Computed values

1. Zr₅TiN₆ (space group P3̄m1, no. 164), neutral N self-interstitial (Nᵢ), 36 atoms per supercell: r2SCAN+D3(BJ)-ATM density of states within about 0.4 eV of the Fermi level 0.310 states/eV per atom
2. Sn₃Ge₄ (space group R3̄m, no. 166), Ga at the Ge position (GaGe) (site 2 of 4), site fraction 1/24: PET-OMAD-S (machine-learned potential) substitution energy 0.12 eV
3. Ga₃AlAs₃Sb (space group Cm, no. 8): GAM volume 26.3 Å³ per atom
4. TiWMoAl (space group F4̄3m, no. 216): MVS density of states within about 0.4 eV of the Fermi level 0.832 states/eV per atom
5. CaIn₂Ge₂ (space group P3̄m1, no. 164), (112̄0) slab, d_slab = 4.4 Å: optB88-vdW (remark: doubtful: it includes the strain energy of another functional's geometry) surface energy 0.70 J/m²
6. Be₂ZnSe₃ (space group Cc, no. 9), (010) slab, d_slab = 5.6 Å: BEEF-vdW ionization potential 6.11 eV
7. WPd2 (space group I4/mmm): mBEEF density of states within about 0.4 eV of the Fermi level 0.706 states/eV per atom
8. ZrSn3S7Te (space group P3m1), neutral S vacancy (site 3 of 7), 36-atom cell: HSE06+D3(BJ) density of states within about 0.4 eV of the Fermi level 0.143 states/eV per atom
9. Sr₂Pt₄PdGa₃ (space group P4̄m2, no. 115): optB88-vdW density of states within about 0.4 eV of the Fermi level 0.445 states/eV per atom
10. YSc₄AlN₆ (space group P3m1, no. 156), neutral Y vacancy (VY), pure-element reservoirs, 48-atom supercell: GGA-PBEsol (remark: doubtful) formation energy 8.11 eV
11. HfNbCr₄ (space group F4̄3m, no. 216), Co at the Cr position (CoCr), site fraction 1/16: SevenNet-l3i5 (machine-learned potential) substitution energy -0.15 eV
12. Ga₇As₅Sb₂ (space group P1, no. 1), neutral Ga antisite on the As site (GaAs) (site 3 of 5), 28 atoms per supercell: r²SCAN mean outward shift of the defect site's first shell of neighbours -0.028 Å, largest shift of a host atom 0.100 Å